We ran DFT-r2SCAN on a (001) film of BiAlO₃ (slab thickness of about 10 Å, indexed in the ordered cell, Bi atoms nearest the surface replaced with Y) and found that its electron affinity is 2.46 eV.

When a La₂Cu₂Ga(101) slab [P4/mbm] (t_film = 7.0 Å) is calculated with DFT-r2SCAN, the density of states within about 0.2 eV of the Fermi level is 0.711 states/eV per atom.

When CaMg4Pd2 [P42/mnm] is calculated with DFT-PBEsol, the elastic constant C33 is 80.58 GPa, the elastic constant C44 is 25.91 GPa, the Poisson's ratio (Hill average) is 0.352, the longitudinal speed of sound in a polycrystal is 4.466 km/s, the transverse speed of sound in a polycrystal is 2.133 km/s and the elastic Debye temperature is 260.0 K.

When the (100) surface of Ni3CuAl2 [Cmmm] (6.9 Å film) is calculated with MS-B86bl, the density of states within about 0.2 eV of the Fermi level is 0.676 states/eV per atom.

We ran DFT-HSE06 on a Pb₂CdSe₃(101̄0) slab [P3̄m1] (t_film = 10.9 Å) and found that its surface energy is 0.35 J/m².

We ran DFT (LDA) on the (110) surface of RhNiZn2 [Fm-3m] (6.2 Å film) (remark: doubtful: it includes the strain energy of another functional's geometry) and found that its surface energy is 2.06 J/m².

We ran DFT-PBEsol on the (11-20) surface of HfCu2 [P6/mmm] (12.7 Å film) and found that its surface energy is 2.24 J/m².

We ran DFT (LDA) on ordered Hf₀.₅Ti₀.₅Ni₄ [P4/m] and found that its density of states within about 0.4 eV of the Fermi level is 1.099 states/eV per atom.